DFT results

formula & symmetry & case & method & remark & result \\
\hline
gaseous NbF4Cl & - & name: chlorotetrafluoroniobium & ωB97M-V//ωB97X-D3(BJ) & - & change in the cation's energy on relaxing from the neutral's geometry -1.76 eV; change in the anion's energy on relaxing from the neutral's geometry -0.69 eV \\
Mg substituting for Mo at the (112)[1-10] symmetric tilt grain boundary in C11b MoSi2 & - & substituting on the most open Mo site, one solute atom per 0.82 nm² & r²SCAN & not checked against measurements & segregation energy from a substitutional site in bulk MoSi2 (negative if bound) -1.42 eV \\
WSi$_{2}$ (tungsten disilicide) & I4/mmm & Mo$_\text{i}$ diffusion & r²SCAN & not checked against measurements & migration barrier (within the (001) plane) 1.51 eV; upper bound on the migration barrier (in all three dimensions) 2.69 eV \\
AuCd-type MoIr & - & - & GGA-PBEsol & not checked against measurements & Fermi surface area summed over both spins 45.4 Å⁻²; mean Fermi velocity 6.65 ×10⁵ m/s; density of states at the Fermi level 0.667 states/(eV atom) \\